When a C atom (in C4H10Al; bonded to 3 H and C; one of 2 alike) of reacted AlEt3 (split into C4H10Al (on Hf and O) and C2H5 (on Hf)) on clean m-HfO2(001) (coverage 0.95 × 10¹⁴ cm⁻²) is calculated with PBEsol ΔSCF on r²SCAN+rVV10 geometries (remark: its lab check passed, but had no case like this; the surface is metastable, as it has a lower form; other products may be lower), the C 1s binding energy (referenced to the vacuum level of the adsorbate-free surface, calibrated to one measured line) is 289.76 eV.